Calculated properties

formula	space group	case	functional	remark	result
adjacent Se vacancies in the same plane of free-standing monolayer 1T-ZrSe2	-	-	r²SCAN+rVV10	a shallow level, mostly set by the cell's size; depends on the cell's size; such values missed their lab check	transition level above valence band (+1/0) 0.68 eV; transition level below conduction band (+1/0) 0.16 eV; transition level relative to the vacuum level (+1/0) -5.31 eV
ferroelectric LiNbO3	-	point defect As(i)	HSE06	a lower state may be missing; the host's gap is unsure; the guest may have taken a host atom's site; this method missed its lab check	transition level above valence band (+3/-1) 4.29 eV; transition level below conduction band (+3/-1) 0.94 eV
t-ZrO2	-	point defect Cr(i)	HSE06	a lower state may be missing; less sure for a partly filled d or f shell; the host's gap may be too narrow; this method missed its lab check	transition level above valence band (+3/+2) 3.89 eV; transition level below conduction band (+3/+2) 1.84 eV; transition level above valence band (+2/+1) 4.23 eV; transition level below conduction band (+2/+1) 1.50 eV; transition level above valence band (+1/0) 5.06 eV; transition level below conduction band (+1/0) 0.67 eV
β-Si3N4	#176	point defect Sn(Si), in its lowest form at each charge	r²SCAN	not checked against measurements	transition level above valence band (0/-2) 3.54 eV; pressure coefficient of the transition level's height above the valence band (0/-2) -4 meV/GPa; pressure coefficient of the transition level's depth below the conduction band (0/-2) 18 meV/GPa
4H-SiC	P63mc	vacancy of C next to a vacancy of C, on the quasi-cubic site of C and the quasi-cubic site of C, net spin 1 μB at charge -1 and 0 μB at charge -2	HSE06	-	transition level above valence band (-1/-2) 2.80 eV; transition level below conduction band (-1/-2) 0.34 eV
LiNbO3-type LiTaO3	-	point defect Sn(Li)	HSE06	the host's gap is unsure	transition level above valence band (+3/+1) 4.08 eV; transition level below conduction band (+3/+1) 1.41 eV
hexagonal CdS	-	point defect Ti(i)	DD-RSH-CAM	a lower state may be missing; less sure for a partly filled d or f shell; this method missed its lab check	transition level above valence band (+3/+2) 0.93 eV; transition level below conduction band (+3/+2) 1.88 eV
anatase TiO2	-	point defect S(O)	r²SCAN with HSE06 band edges	an unsure finite-size correction; the host's gap is unsure	transition level above valence band (+6/0) 2.28 eV; transition level below conduction band (+6/0) 1.35 eV
diamond cubic Si	Fd-3m	B on Si's site next to Zn on Si's site, in its lowest form at each charge	r²SCAN	the spin is unsure	transition level above valence band (0/-1) 0.10 eV; pressure coefficient of the transition level's height above the valence band (0/-1) 2 meV/GPa; pressure coefficient of the transition level's depth below the conduction band (0/-1) -20 meV/GPa
HfZrO4	#2	point defect Mg(Hf), an ordered alloy	HSE06	the host's gap may be too narrow	transition level above valence band (0/-2) 1.34 eV; transition level below conduction band (0/-2) 4.11 eV
substitutional F on the Se site in freestanding 1T-PtSe2 monolayer	-	-	rev-vdW-DF2	such values missed their lab check	transition level above valence band (+1/0) 0.47 eV; transition level below conduction band (+1/0) 0.83 eV; transition level relative to the vacuum level (+1/0) -5.39 eV; transition level above valence band (0/-1) 1.33 eV; transition level below conduction band (0/-1) -0.03 eV; transition level relative to the vacuum level (0/-1) -4.53 eV
wurtzite GaN	-	point defect Rh(i), in its lowest form at each charge	r²SCAN	not checked against measurements	transition level above valence band (0/-1) 1.97 eV; pressure coefficient of the transition level's height above the valence band (0/-1) 9 meV/GPa; pressure coefficient of the transition level's depth below the conduction band (0/-1) 27 meV/GPa
isolated titanium adatom on an unsupported 2H-WTe2 monolayer	-	-	r²SCAN+rVV10	the same atoms are lower as another defect; such values missed their lab check	transition level above valence band (+1/0) -0.11 eV; transition level below conduction band (+1/0) 1.28 eV; transition level relative to the vacuum level (+1/0) -4.99 eV
isolated yttrium adatom on an unsupported 2H-MoS2 monolayer	-	-	dielectric-dependent range-separated hybrid r²SCAN	the same atoms are lower as another defect; such values missed their lab check	transition level above valence band (+1/0) 1.74 eV; transition level below conduction band (+1/0) 1.01 eV; transition level relative to the vacuum level (+1/0) -4.92 eV; transition level above valence band (0/-1) 2.59 eV; transition level below conduction band (0/-1) 0.17 eV; transition level relative to the vacuum level (0/-1) -4.07 eV
F adatom on the S side of free-standing monolayer Janus 2H-MoSSe	-	-	rev-vdW-DF2	such values missed their lab check	transition level above valence band (+1/0) 0.59 eV; transition level below conduction band (+1/0) 1.02 eV; transition level relative to the vacuum level (+1/0) -5.27 eV; transition level above valence band (0/-1) 1.10 eV; transition level below conduction band (0/-1) 0.51 eV; transition level relative to the vacuum level (0/-1) -4.76 eV
isolated tellurium adatom on an unsupported 2H-MoTe2 monolayer	-	-	r²SCAN+rVV10+SOC	such values missed their lab check	transition level above valence band (0/-1) 1.26 eV; transition level below conduction band (0/-1) -0.22 eV; transition level relative to the vacuum level (0/-1) -3.68 eV